DFT results

* orthorhombic TiBaP$_2$ [Pnma, orthorhombic]: r2SCAN ΔH$_f$ -1.21 eV/atom
* rhombohedral RhN$_3$O$_9$ [R-3c, rhombohedral]: GW (G0W0 from r²SCAN) calculated band gap 3.95 eV
* orthorhombic CoTa$_3$B$_4$ [Pnma, orthorhombic]: r2SCAN max. atomic moment 1.06 Bohr magnetons, magnetisation μ$_{0M}$ 0.00 T, Fermi-level spin polarization magnitude 0.00 %, energetic preference for ferromagnetism over the lowest-lying alternative ordering -13 meV per magnetic atom
* orthorhombic GaIn$_2$CoO$_6$ [Amm2, orthorhombic]: HSE06 calculated band gap 2.58 eV
* monoclinic Au$_5$SbS$_4$ [P2$_1$/c, monoclinic]: r²SCAN+rVV10 ΔH$_f$ -0.09 eV/atom
* rhombohedral Mn$_2$Ti$_4$Hf [R-3m, rhombohedral]: r2SCAN total magnetic moment per atom 0.00 μ_B/atom
* hexagonal Sc$_2$B [P-6m2, hexagonal]: r2SCAN average volume per atom 17.2 Å^3/atom
* BaLa5Ga3 [P4bm]: r2SCAN calculated band gap 0.00 eV